[r2SCAN+rVV10//rev-vdW-DF2] CCCH(O)O adsorbate on Ir(100) (remark: the same calculation in rev-vdW-DF2 missed its lab check): formation energy E_f with respect to gaseous CH4, H2O and H2 = 4.98 eV
[r2SCAN+rVV10//rev-vdW-DF2] atomic O coadsorbed with 7.5 preadsorbed C atoms per nm² on Rh(211), slab cell with a surface area of 1.07 nm² (remark: the same calculation in rev-vdW-DF2 missed its lab check on clean surfaces; the surface itself rearranges; the search may have missed a lower arrangement of the layer; may include a further rebuilding of the surface; the slab's lower magnetic state isn't used): energy of formation from H2O(g) and H2(g) = 0.45 eV, adsorption energy difference from the bare surface (positive if weaker) = 0.34 eV